crystal & case & theory & remark & log10 of the forward rate constant in s⁻¹ at 200 °C & log10 of the forward rate constant in s⁻¹ at 300 °C & log10 of the forward rate constant in s⁻¹ at 400 °C & log10 of the reverse rate coefficient in s⁻¹ per surface site at 300 °C, for unit coverages of the reacting species \\
\hline
dissociation of adsorbed O$_{2}$ into 2 adsorbed O atoms on Ru(10$\bar{1}$5) at an O precoverage of 8.9 nm⁻² & surface cell area 1.35 nm² & harmonic transition-state theory on RPBE//rev-vdW-DF2 & the layer rearranges into a higher form than its reference, and a lower one may exist; the search may have missed a lower arrangement of the layer & 8.8 & 9.5 & 10.0 & -5.7 \\
reaction Mo(EtCp)* → Mo(cyclo[C(CH2CH2)CHCHCHCH])* + H* on Mo(110) & - & harmonic transition-state theory on rev-vdW-DF2 & this method missed its lab check on barriers & 6.6 & 7.6 & 8.4 & 3.0 \\